First-principles data

Task: estimate the r2SCAN+rVV10 with HSE06 band edges result for Pnnm FeP2(010) on Fddd RuAl2(101).
Answer: VBO (film − the substrate) -1.44 eV and CBO (film − the substrate) -0.417 eV

Task: estimate the r2SCAN+rVV10 result for P63/mmc V2AlC(0001) on P4/mbm Nb3B2(110).
Answer: interfacial work of separation 5.27 J/m², shortest nearest-neighbor distance across the interface 2.02 Å and work function of the film minus that of the substrate 0.0739 eV

Q: What does r2SCAN+rVV10 give for YP(100) (Fm$\bar{3}$m) on ZnTe(100) (F$\bar{4}$3m) (remark: this method failed a lab check: work of separation)?
A: The interfacial work of separation is 0.685 J/m².

Q: What does r2SCAN+rVV10 give for SiC(110) (F$\bar{4}$3m) on ZrO$_{2}$(100) (P4$_{2}$/nmc)?
A: The interfacial work of separation is 2.27 J/m², the shortest nearest-neighbor distance across the interface is 1.64 Å and the interfacial dipole is 1.86 eV.